Computed values

DFT-LDA run on Hf5TiSi4 (No. 83) (remark: doubtful: it includes the strain energy of another functional's geometry) finished: excess enthalpy over a mechanical mixture of P4/mbm Hf3Si2 and P4/mbm Ti3Si2 = 4.843 meV per atom